When P6/mmm TaB2(10-12) on Fm-3m CaO(100) is calculated with r2SCAN+rVV10 with HSE06 band edges (remark: this method failed a lab check: a barrier's change between two metals on one substrate), the Ec − EF at the interface is 1.16 eV and the EF − Ev at the interface is 4.15 eV.
When a gold (111) contact on cesium tellurium chloride (111), coincidence cell 2 is calculated with r2SCAN+rVV10 with HSE06 band edges (remark: this method failed a lab check: a barrier's change between two metals on one substrate), the Ec − EF at the interface is 1.09 eV and the EF − Ev at the interface is 2.09 eV.
When a gold (111) contact to 1L palladium diselenide is calculated with r2SCAN+rVV10 with HSE06 band edges (remark: this method failed a lab check: a barrier's change between two contacts, against spectra), the Ec − EF at the interface is 0.869 eV and the EF − Ev at the interface is 1.38 eV.
We ran r2SCAN+rVV10 with HSE06 band edges on an YPd3 (100) contact on magnesium oxide (100) (remark: this method failed a lab check: a barrier's change between two metals on one substrate) and found that its Ec − EF at the interface is 3.56 eV and its EF − Ev at the interface is 3.14 eV.
When an iridium oxide contact on germanium (001) is calculated with r2SCAN with HSE06 band edges (remark: this method failed a lab check: a barrier's change between two nitrides or other such compounds on Si or Ge), the Ec − EF at the interface is 0.759 eV and the EF − Ev at the interface is -0.107 eV.
When a titanium nitride (100) contact on cesium oxide (0001) is calculated with r2SCAN+rVV10 with HSE06 band edges (remark: this method failed a lab check: a barrier's change between two metals on one substrate), the Ec − EF at the interface is 1.66 eV and the EF − Ev at the interface is 0.609 eV.
When a hafnium tritelluride (001) contact on tetragonal germanium dioxide (110) is calculated with r2SCAN+rVV10 with HSE06 band edges (remark: this method failed a lab check: a barrier's change between two metals on one substrate), the Ec − EF at the interface is 0.230 eV and the EF − Ev at the interface is 3.52 eV.
When a chromium (110) coating on sodium tantalate (120) is calculated with r2SCAN+rVV10 with HSE06 band edges, the Ec − EF at the interface is 0.0260 eV.
We ran r2SCAN with HSE06 band edges on a titanium digermanide contact on gallium phosphide (001) (remark: this method failed a lab check: a barrier's change between two contacts on one III–V crystal; this method failed a lab check: a barrier's change between two nitrides or other such compounds on Si or Ge) and found that its Ec − EF at the interface is 1.14 eV and its EF − Ev at the interface is 1.10 eV.
When Pm-3m FeNi3(110) on Fm-3m MgO(100) is calculated with r2SCAN+rVV10 with HSE06 band edges (remark: this method failed a lab check: a barrier's change between two metals on one substrate), the Ec − EF at the interface is 3.28 eV and the EF − Ev at the interface is 3.41 eV.
When a monoclinic molybdenum ditelluride (001) contact on scandium fluoride (110) is calculated with r2SCAN+rVV10 with HSE06 band edges (remark: this method failed a lab check: a barrier's change between two metals on one substrate), the Ec − EF at the interface is 1.90 eV and the EF − Ev at the interface is 6.90 eV.
We ran r2SCAN+rVV10 with HSE06 band edges on Fm-3m ScB12(100) on Fm-3m LiCl(100) (remark: this method failed a lab check: a barrier's change between two metals on one substrate) and found that its Ec − EF at the interface is 3.67 eV and its EF − Ev at the interface is 4.23 eV.